Calculations on a surface Ta atom (bonded to 5 N, and to Cl of the adsorbate; 0.6 Å below the adsorbate-free surface's top heavy atom; one of 4 alike) beside reacted SiCl4 (split into Si (on N) and 4 × Cl (on Ta)) on distorted cubic TaN(100) without adsorbates (coverage 0.65 per nm²) with PBEsol ΔSCF on r2SCAN+rVV10 geometries (remark: its lab check passed, but had no case like this; the thin slab distorts; the surface is metastable, as it has a lower form; the slab is probably too thin, so it may be 0.4 eV off; other products may be lower) yield a XPS chemical shift of Ta 4f7/2 from the substrate component of -0.12 eV.

With HSE06 ΔSCF on r2SCAN+rVV10 geometries, we obtain for a Ta atom (bonded to 5 Cl, and to O of the surface) of intact adsorbed TaCl5 on a-Al2O3 with OH coverage of 7.2 nm⁻² (coverage 0.90 per nm²) (remark: not checked against measurements; one small patch, and a learned potential made the glass; the surface is metastable, as it has a lower form; a bond of the surface opens; less sure for a transition metal in a compound) a tantalum 4f7/2 core-electron binding energy shift (ΔCEBE) from Ta bonded to 5 Cl in gaseous TaCl5 of -2.59 eV.

With r2SCAN ΔSCF on r2SCAN+rVV10 geometries, we obtain for a Ta atom (bonded to 5 N, and to 2 Al of the surface) of intact adsorbed Ta(NMe2)5 on bare RuAl (110) substrate (coverage 1.00 per nm²) (remark: not checked against measurements; at best metastable, as a reacted form is lower; less sure for a transition metal in a compound) a core-level Ta 4f7/2 binding-energy shift (relative to Ta bonded to 5 N in gaseous Ta(NMe2)5, after adding the adsorbate-free surface's work function) of -0.20 eV, an initial-state part of the Ta 4f7/2 shift (relative to Ta bonded to 5 N in gaseous Ta(NMe2)5, after adding the adsorbate-free surface's work function) of 2.23 eV and a final-state (screening) part of the Ta 4f7/2 shift (relative to Ta bonded to 5 N in gaseous Ta(NMe2)5, after adding the adsorbate-free surface's work function) of -2.43 eV.

With PBEsol ΔSCF on r2SCAN+rVV10 geometries, we obtain for a Ta atom (in C8H24N4Ta; bonded to 4 N, and to N of the surface) of the adsorbed product of the step N-H* + Ta(NMe2)5 → N-Ta(NMe2)4* + HNMe2 on β-Si3N4(0001) with 6.0 NH2 and 6.0 NH per nm² (coverage 0.67 per nm²) (remark: not checked against measurements; the product may have lower forms; less sure for a transition metal in a compound) a core-level Ta 4f7/2 binding-energy shift (relative to Ta bonded to 5 N in gaseous Ta(NMe2)5) of -0.84 eV.

Calculations on a Ta atom (bonded to 5 F, and to Cu of the surface) of intact adsorbed TaF5 on Cu(111) (clean surface) (coverage 1.14 per nm²) with r2SCAN ΔSCF on r2SCAN+rVV10 geometries (remark: not checked against measurements; less sure for a transition metal in a compound) yield an EB(Ta 4f7/2) + Φ(adsorbate-free surface) − EB(Ta 4f7/2 of Ta bonded to 5 F in gas-phase TaF5) of -4.28 eV, an initial-state Ta 4f7/2 binding energy shift (vs. Ta bound to 5 F in gaseous TaF5, work function of the adsorbate-free surface added) of -0.41 eV and a final-state (FS) term of the Ta 4f7/2 CLS (ref. Ta bound to 5 F in TaF5 gas, adsorbate-free surface WF added) of -3.87 eV.

Calculations on a Ta atom (in Cl4Ta; bonded to 4 Cl, and to Si of the surface) of reacted TaCl5 (split into Cl4Ta (on Si) and Cl (on Si)) on pristine p(2×2)-reconstructed Si(100) with buckled dimers (coverage 0.85 per nm²) with HSE06 ΔSCF on r2SCAN+rVV10 geometries (remark: not checked against measurements; other products may be lower; less sure, as electrons probably drifted into a level that the hole pulls down; less sure for a transition metal in a compound) yield a tantalum 4f7/2 core-electron binding energy shift (ΔCEBE) from Ta bonded to 5 Cl in gaseous TaCl5 of -3.62 eV.

Calculations on a Ta atom (in Cl3HTa; bonded to H and 3 Cl, and to 2 O of the surface) of the adsorbed product of the step O-TaCl4* + SiH4 → O-TaHCl3* + SiH3Cl (earlier: TaCl5 binds at O-H and loses Cl as HCl) on α-cristobalite SiO2(101) with 4.9 single silanols per nm² (coverage 0.61 per nm²) with HSE06 ΔSCF on r2SCAN+rVV10 geometries (remark: not checked against measurements; the product may have lower forms; less sure for a transition metal in a compound) yield a tantalum 4f7/2 core-electron binding energy shift (ΔCEBE) from Ta bonded to 5 Cl in gaseous TaCl5 of -1.22 eV.

With PBEsol ΔSCF on r2SCAN+rVV10 geometries, we obtain for a Ta atom (bonded to 5 Cl, and to O of the surface) of intact adsorbed TaCl5 on a-InGaZnO4 with OH coverage of 6.9 nm⁻² (coverage 0.86 per nm²) (remark: not checked against measurements; one small patch, and a learned potential made the glass; the surface is metastable, as it has a lower form; at best metastable, as a reacted form is lower; a bond of the surface opens; less sure, as electrons probably drifted into a level that the hole pulls down; less sure for a transition metal in a compound) a tantalum 4f7/2 core-electron binding energy shift (ΔCEBE) from Ta bonded to 5 Cl in gaseous TaCl5 of -2.52 eV.

With RPBE ΔSCF on r2SCAN+rVV10 geometries, we obtain for a Ta atom (in C8H24N4Ta; bonded to 4 N, and to 2 O of the surface) of reacted Ta(NMe2)5 (split into C8H24N4Ta (on Mo and O) and C2H6N (on Mo)) on Mo(110) slab with a p(2×1) array of O adatoms in threefold-coordinated hollows (½ monolayer) (coverage 0.89 per nm²) (remark: not checked against measurements; other products may be lower; less sure for a transition metal in a compound) a core-level Ta 4f7/2 binding-energy shift (relative to Ta bonded to 5 N in gaseous Ta(NMe2)5, after adding the adsorbate-free surface's work function) of 0.83 eV.